compound; symmetry; functional; remark; RhAl–PdAl mixing energy (Pm-3m endmembers as reference) [meV per atom]
trigonal Pd₂RhAl₃; P-3m1; LAK; doubtful: it includes the strain energy of another functional's geometry; 41.29